Calculations on orthorhombic Nb5Pt in Cmmm, #65 with r2SCAN meta-GGA yield a min. optical phonon freq. at Γ (imag. as negative) of 90.14 cm⁻¹. Calculations on monoclinic KTlTeSe4 in Cm, #8 with r2SCAN meta-GGA yield a cell length a of 10.67 Å, a length of lattice vector b of 8.526 Å, a c-axis length of 5.204 Å, a density ρ of 5.339 g cm⁻³, an avg. NN distance r_NN of 2.721 Å and an interaxial angle β in the conventional cell of 115.5 degrees. Calculations on trigonal AsSeCl in P3m1, #156 (under biaxial strain of +3% in the (0001) plane, other dimensions fixed) with DFT-LDA yield an elastic strain energy of 14.16 meV per atom and a mean in-plane normal stress in the tension-positive convention of 3.234 GPa. With r2SCAN meta-GGA, we obtain for orthorhombic SrScCuTe3 in Cmcm, #63 (lattice fixed to that of BaScCuTe3) an avg. NN distance r_NN of 2.822 Å and a ⟨d⟩ from the Sr site to its 10 NNs of 3.619 Å. Calculations on trigonal TiSi3C4 in P3m1, #156 (under 2.5 GPa) with r2SCAN meta-GGA yield a calculated minimum direct band gap of 1.606 eV. With PET-OMat-S (machine-learned potential), we obtain for Rb2CdThSe4 in P2/m a Hill shear modulus of 11.81 GPa, an E_VRH of 31.41 GPa, a Poisson's ratio (Hill) of 0.329, a polycrystalline longitudinal elastic wave velocity v_l of 2.949 km s⁻¹, an isotropic aggregate V_S of 1.488 km s⁻¹ and a Debye temperature from elastic wave velocities of 155.9 K. With optB88-vdW, we obtain for tetragonal MgHgGe2As4 in I-4, #82 an atomic volume of 26 Å³ per atom. With GGA-PBEsol, we obtain for monoclinic Ta2NbCN2 in Cm, #8 an atomic volume of 11 Å³ per atom. With HSE06 hybrid DFT, we obtain for rock-salt calcium oxide (-1.5% [110] uniaxial strain) a calculated minimum direct band gap of 5.636 eV. When unstrained CaO (NaCl type, Fm-3m) is measured, the smallest direct gap is 6.88 eV (single crystal, 2 K, direct gap at X point). With GGA-PBEsol, we obtain for monoclinic Li2InAlS2Se2 in C2, #5 a formation energy from the elements of -1.0 eV per atom. Calculations on monoclinic Al3GaN2AsP in Cm, #8 with PET-OMat-S (machine-learned potential) yield an atomic volume of 16 Å³ per atom. With r2SCAN meta-GGA, we obtain for monoclinic ScYO3 in P21/m, #11 a min. optical phonon freq. at Γ (imag. as negative) of -47.73 cm⁻¹, an average high-frequency dielectric constant of 3.943 and a directionally averaged long-wavelength refractive index of 1.986.